gaseous RuCl, name: ruthenium monochloride / PBE0-D3(BJ)//ωB97X-D3(BJ) (remark: not checked against measurements; includes a large, rough spin-orbit shift) / ionization energy without geometry relaxation: 8.27 eV / first adiabatic ionization energy: 8.15 eV / electron affinity (adiabatic): 1.33 eV
AlCu in C2/m, No. 12, jump of one matrix copper atom into an adjacent vacant copper site, initial site Cu 2a, final site Cu 4i (dNN = 2.38 Å, to Al), jump distance 2.54 Å, jump vector [0.26, 0, 0.24] in crystal coordinates, unit cell with β = 125° / r²SCAN (remark: not checked against measurements) / migration barrier: 1.66 eV / saddle-point energy relative to the final state of the forward jump: 1.51 eV
bare (0001) face of ruthenium, RuO4 adsorbed on a full inhibitor layer of benzaldehyde (bound by benzaldehyde → C7H5O* + ½ H2; 2.5 per nm²), less one molecule per cell,, surface cell area 1.57 nm² / optB88-vdW//r2SCAN+rVV10 (remark: not checked against measurements; the adsorbed precursor has a lower state, perhaps behind a barrier) / energy of molecular adsorption, with negative values meaning bound: -3.93 eV
elementary step Mo(NH)(CO)* → Mo(CO)* + NH* on the Mo/N termination of β-Mo2N(001) / optB88-vdW//rev-vdW-DF2 (remark: the same calculation in rev-vdW-DF2 missed its lab check) / forward barrier Ea,fwd, referenced to the adsorbed reactant: 0.91 eV
proton bound to O at the 180° domain wall on (100) in tetragonal BaTiO3, biaxially clamped to SrTiO3 along a and b, defect charge state +1, located at (0, 0.5, 0.5) of the paraelectric parent cell, periodic wall area 65 Å² per defect, wall moved without bending / LDA on r2SCAN+rVV10 geometries (remark: not checked against measurements; may not be converged with the cell's length) / energy barrier for moving the defect-free domain wall over the same wall area: 0.350 eV
perovskite SrHfO3 with 6 Ca for Sr in 8 formula units, one quasi-random cell, stress-free, space group P21/m / DD-PBE0 on r2SCAN+rVV10 geometries (remark: not checked against measurements) / calculated band gap: 6.61 eV
the reaction COOH* → COH* + O* on Ir(111) / harmonic transition-state theory on rev-vdW-DF2 (remark: this method missed its lab check on barriers) / log10(kf/s⁻¹) at 200 °C: -5.2 / log10(kf/s⁻¹) at 300 °C: -2.0 / log10(kf/s⁻¹) at 400 °C: 0.3 / log10 of the reverse rate constant in s⁻¹ at 300 °C, per site at unit coverages: -1.1
amorphous 3:1:2 indium-gallium-zinc oxide, O atom (bonded to 2 In and 1 Zn; to 3 In and 1 Zn without the defect; 3.35 Å from the defect) at interstitial H (charge -1; as a hydroxyl; nearest metals Zn at 2.3 Å, Zn at 2.5 Å, In at 2.6 Å, In at 2.6 Å and In at 2.9 Å) / HSE06 on r2SCAN geometries (remark: such values missed their lab check; a learned potential made the glass; it may ionize in a larger cell; metals trap two of the electrons, and in HSE06 such forms are almost never as stable as charge +1) / nuclear quadrupole coupling constant C_Q of ¹⁷O: 4.31 MHz
wurtzite GaN, substitutional O on the N site (O_N), charge state +1, C_3v symmetry / RPBE at r2SCAN's lattice / ⟨d(O–Ga)⟩ over 4 Ga neighbors of the defect O: 2.033 angstrom
amorphous SiO2 with 4.1 OH per nm², reaction [C11H19O2]* + Ru(tmm)(CO)3 → [C11H19O2]Ru(tmm)(CO)2* + CO (Ru(tmm)(CO)3 = tricarbonyl(trimethylenemethane)ruthenium) at a full inhibitor layer of 2,2,6,6-tetramethyl-3,5-heptanedione (enol) (bound by Hthd + OH* → C11H19O2* + H2O; 1.4 per nm²), 1.45 nm² cell / optB88-vdW//r2SCAN+rVV10 (remark: not checked against measurements; one patch of a glass that a learned potential made; the reference layer relaxed to a lower form; the slab has a lower form) / energy change of reaction from isolated reactants to adsorbed products: 1.21 eV / E(separated products) − E(separated reactants): 1.22 eV
gas-phase reaction SiBr4 + HF → SiFBr3 + HBr / transition-state theory on ωB97M(2)//PBE0-D3(BJ) (remark: not checked against measurements; the barrier from the reactants' complex may be much higher) / common logarithm of the pseudo-unimolecular rate constant in s⁻¹ at 200 °C with the co-reactant at 100 Pa: -10.9 / common logarithm of the pseudo-unimolecular rate constant in s⁻¹ at 300 °C with the co-reactant at 100 Pa: -8.4 / common logarithm of the pseudo-unimolecular rate constant in s⁻¹ at 400 °C with the co-reactant at 100 Pa: -6.6
monoclinic HfO2, substitutional Cu on the Hf site (Cu_Hf), charge -2, spin 1/2, about C1 symmetry, nucleus: Hf with 7 O at 2.01 to 2.27 Å, 3.6 Å from the atom with the most spin / r2SCAN on HSE06 geometries / spin-up minus spin-down electron count in the atom's Voronoi cell: 0.003 electrons
melt-quenched amorphous InGaZnO4 (quench rate 3 K/ps), Ga atom (neighbours O at 1.81, 1.83, 1.86 and 1.88 Å; nearest metal In at 2.91 Å), quenched structure 2, no defects / LAK ΔSCF on r2SCAN geometries (remark: not checked against measurements; a learned potential made the glass) / Ga 2p core-level binding energy shift relative to the Ga average in the defect-free film: -0.24 eV
clean (100)-oriented TiN surface, O atom (bonded to C; 6.2 Å above the adsorbate-free surface's top heavy atom) of intact adsorbed Mo(CO)6, coverage = 0.86/nm2 / PBEsol ΔSCF on r2SCAN+rVV10 geometries (remark: its lab check passed, but had no case like this; a charge-transfer final state, so the main line may lie higher) / Fermi-referenced O 1s XPS binding energy calibrated to a single measured peak: 533.21 eV
interstitial O in amorphous In-Zn oxide (In:Zn = 1:5), at a site where it rests at charge 0 as a peroxide ion, with O bonded to Zn at 1.99 Å, In at 2.21 Å, and O bonded to Zn at 2.03 Å, In at 2.20 Å, In at 2.47 Å / HISS (remark: a learned potential made the glass; not checked against measurements, and a related check on crystals missed; a single hole may be bound too weakly; one site in one model; includes a lasting rearrangement of the glass) / correlation energy U including structural relaxation: -1.40 eV
solid Fe2(CO)6(S2), molecular crystal, space group P-1, 2 formula units per primitive cell / rev-vdW-DF2 (remark: this method missed its lab check on differences between like compounds; probably too high, as the crystal has no thermal expansion or disorder) / sublimation entropy ΔS_sub at 298 K and 1 bar: 214 J/(mol K)
amorphous In-Ga-Zn oxide (In:Ga:Zn = 2:1:2), Zn atom (bonded to 4 O at 1.93 to 2.08 Å), defect-free, quenched sample 3 / r2SCAN with semicore states (remark: such values missed their lab check; a learned potential made the glass; the sign means little, as η is near 1) / C_Q (e²qQ/h) of ⁶⁷Zn: -26.8 MHz
isolated Na⁰–Re⁰ atom pair, lowest-lying state found, measured from the free-atom dissociation limit / scalar-relativistic LDA (remark: not checked against measurements; lacks spin-orbit coupling, which matters here) / pair potential V(r) at r = 1.5 Å: 11.33 eV / pair potential V(r) at r = 1.6 Å: 7.744 eV / pair potential V(r) at r = 1.8 Å: 3.706 eV / pair potential V(r) at r = 2 Å: 1.399 eV / pair potential V(r) at r = 2.2 Å: 0.194 eV / pair potential V(r) at r = 2.4 Å: -0.395 eV
gas-phase reaction ReCp(C2H4)(CO)2 → ReCp(C2H4)(CO) + CO / PBE0-D3(BJ) (remark: not checked against measurements) / bond dissociation enthalpy (BDE) at 298 K: 264.4 kJ/mol / reaction entropy at 298 K and 1 bar: 159 J/(mol K)
amorphous 1:2:1 indium-gallium-zinc oxide, Ga atom (neighbours O at 1.81, 1.81 and 1.85 Å; H at 1.71 Å; nearest metal Ga at 3.09 Å; 1.71 Å from the defect) at interstitial H (charge 0; as H on metal; nearest metals Ga at 1.7 Å, Ga at 2.7 Å, In at 2.9 Å, Ga at 3.0 Å and Ga at 3.1 Å) / HSE06 on r2SCAN geometries (remark: a learned potential made the glass; this form is never the stable one in HSE06) / atomic s spin population ρs in the PAW sphere: -0.013 electrons / p component of the local spin magnetization in the PAW sphere: 0.045 electrons / d contribution to the atomic spin moment inside the PAW sphere: 0.035 electrons
HF adsorbed on W(110) / rev-vdW-DF2 / nearest-neighbour F_ads–W_surf distance: 2.44 angstrom / r(F–H) within the adsorbate: 0.97 angstrom
bare Mo(110), HfCl4 adsorbed on a full inhibitor layer of 3-hexyne (bound by hexyne → C6H9* + ½ H2; 3.3 per nm²), less one molecule per cell,, 1.54 nm² cell, gas at 10 Pa / transition-state theory on rev-vdW-DF2//r2SCAN+rVV10 (remark: not checked against measurements; it binds more strongly between the inhibitors; with estimated vibrations) / log10 of the equilibrium fractional coverage of the molecular (non-dissociated) precursor state at 250 °C, ignoring its reactions: -9.2
monoclinic ZrO2, vacancy-F pair (Vac_Zr–F_O), most stable configuration of each charge state / r²SCAN (remark: not checked against measurements) / min eig(Pij), elastic dipole tensor, q = -3, EF − E_VBM = 0 (positive for expansion): 3.5 eV / middle principal elastic dipole moment at charge -3, Fermi level at VBM (sign convention: positive expands the crystal): 4.1 eV / largest elastic dipole eigenvalue at charge -3, Fermi energy at the valence-band maximum (positive if the lattice expands): 16.3 eV
amorphous In-Ga-Zn oxide (In:Ga:Zn = 1:3:2), O atom (bonded to 1 In, 1 Ga and 1 Zn; 3.67 Å from the defect) at an O vacancy (charge 0; the missing O was bonded to 1 In, 1 Ga and 1 Zn; nearest metals Ga at 1.4 Å, Zn at 1.6 Å, In at 2.4 Å, Ga at 3.1 Å and In at 3.4 Å) / HSE06 on r2SCAN geometries (remark: such values missed their lab check; a learned potential made the glass) / nuclear quadrupole coupling constant C_Q of ¹⁷O: 5.25 MHz